Compound  Functional  Remark  Result
gas-phase reaction Ta(NtBu)(NEtMe)3 + H2 → Ta(NtBu)H(NEtMe)2 + HNEtMe  ωB97M(2)//PBE0-D3(BJ)  not checked against measurements  one-step activation enthalpy at 298 K relative to the separated reactants 102.2 kJ mol⁻¹
the gas-phase silylation YCl3 + Si2H6 → Y(SiH3)Cl2 + SiH3Cl  CCSD(T)//ωB97X-D3(BJ)  not checked against measurements; the saddle lies below the separated products; its basis overbinds saddles with such heavy atoms, so the barrier is probably too low  H(TS) − H(separated reactants) at 298 K on the singlet (S = 0) surface 102.0 kJ mol⁻¹
gas-phase reaction GeMe3(NHiPr) → GeHMe3 + HN=CMe2  r²SCAN-D4//PBE0-D3(BJ)  not checked against measurements  enthalpy of activation, ΔH‡, at T = 298 K for one step 273.7 kJ mol⁻¹
gas-phase reaction SiH2Br2 + H2O → SiH2Br(OH) + HBr  PBE0-D3(BJ)  not checked against measurements; the barrier from the reactants' complex may be much higher  one-step activation enthalpy at 298 K relative to the separated reactants 40.3 kJ mol⁻¹; Eyring activation entropy of one step at 298 K and 1 bar, with separated reactants as reference -148 J/(mol K)